Mg2InIrO6 (R3)
functional: DFT-r2SCAN
gap slope with pressure: -5.3 meV/GPa
calculated gap slope with log volume: 0.90 eV
calculated least direct gap slope with log volume: 0.53 eV
log moment slope with log volume: 0.19
hydrostatic bulk modulus: 170 GPa